perturbation theory (r2SCAN) predicts that NbFeSb in F-43m (temperature: 300, bands: hse06, carriers: electrons, doping: 19) has an electronic permittivity, as AMSET was given it of 22.0.